We ran scalar-relativistic PBE0 on an isolated pair of neutral C and Ta atoms (lowest electronic state found, head-on collision, by centre-of-mass energy) (remark: not checked against measurements; lacks spin-orbit coupling, which matters here) and found that its apsis of the collision at 1 eV is 1.332 Å, its apsis of the collision at 3 eV is 1.292 Å, its apsis of the collision at 10 eV is 1.194 Å, its apsis of the collision at 30 eV is 1.043 Å and its apsis of the collision at 100 eV is 0.834 Å.
We ran LDA on r2SCAN+rVV10 geometries on a slab model of the orthorhombic Pca21 ZrO2 (011) surface (free-standing, 8 cation layers) (polar axis c, with 1 × (O replaced by 2 Cl) on each face per 38 Å² cell, faces named by its polarization as cut) (remark: not checked against measurements; the film left that phase as it relaxed, and what it became depends on the search; rough, as the bare film leaves this phase) and found that its energy of the exchange reaction between the bare film and HCl, evolving H2O, per O replaced by 2 Cl (negative if exothermic) is -1.832 eV.
When a vacancy of Ca next to interstitial F in CaF2 [Fm-3m] (charge -1, atom: F with 1 F at 1.43 Å and 3 Ca at 2.73 to 2.74 Å, bonded to the defect's own F) is calculated with r2SCAN meta-GGA, the ground-state partial charge on fluorine from Bader analysis is -0.13 e and the change in F Bader charge relative to the perfect crystal is 0.72 e.
When Mn on Si's site in 4H-SiC [P63mc] (on the hexagonal site of Si, net spin 4 μB at charge -1 and 5 μB at charge -2) is calculated with HSE06 + one-dimensional multiphonon theory (remark: such values missed their lab check badly, and real capture can be far faster), the direct multiphonon electron capture cross-section at room temperature, charge state -1 is 2.6e-19 cm², the direct multiphonon electron capture cross-section at 150 K, charge state -1 is 5.5e-20 cm², the direct multiphonon electron capture cross-section at 450 K, charge state -1 is 7.5e-19 cm², the electron capture coefficient C_n at room temperature by direct multiphonon capture, initial charge state -1 is 5.2e-12 cm³/s and the activation energy of the electron capture cross-section near 300 K, charge state -1 is 0.06 eV.
We ran transition-state theory on rev-vdW-DF2//r2SCAN+rVV10 on the reaction MoO2Cl2 → MoO2Cl* + Cl* at a full inhibitor layer of chlorotrimethylsilane (bound by SiMe3Cl → SiC3H9* + Cl*; 2.0 per nm²), less one molecule per cell, on clean Mo(110) (1.54 nm² cell, gas at 10 Pa) (remark: not checked against measurements; an upper limit; with estimated vibrations) and found that its log10 of the reaction probability per impingement at T = 400 °C is 0.0.
When a slab model of the orthorhombic Pca21 Hf0.5Zr0.5O2 (111) surface (free-standing, 3 cation layers) (polar axis c, Hf and Zr in alternate planes, with 1 × (OH⁻ added on the positive face and H⁺ added on the negative face) per 45 Å² cell) is calculated with one-shot HSE06 on r2SCAN+rVV10 orbitals and geometries (remark: not checked against measurements), the surface energy per unit area (mean of both faces, relative to the crystal and free H2O at 0 K) is 0.95 J/m^2, the energy with respect to the bulk monoclinic (P21/c) phase and isolated H2O at 0 K is 514.6 meV per cation, the bulk energy of the parent phase with respect to monoclinic P21/c bulk is 66.1 meV per cation and the H2O uptake energy of the bare film, normalised to the number of charge pairs placed on its faces (negative if favourable) is -1.628 eV.
We ran HSE06 on r2SCAN+rVV10 geometries on Lu-doped layered hexagonal AlN (33.3% of cation sites, layers held flat) (clamped to the wurtzite phase's (0001) plane at +2% biaxial strain, one quasi-random Al32Lu16N48 cell) (remark: this method missed its lab check) and found that its calculated bandgap (counting any defect levels) is 2.53 eV.
When the gas-phase reaction Al(N(CH3)2)2(iPr-amd) → Al(CH3CH(CH3)NC(CH3)NCHCH3)(N(CH3)2)2 + CH3 (iPr-amd: N,N'-diisopropylacetamidinate) is calculated with a collision-limit estimate on PBE0-D3(BJ) with Lindemann falloff (remark: not checked against measurements), the upper bound on the rate constant as log10(k/s⁻¹), 300 °C, 100 Pa N2 is -8.5.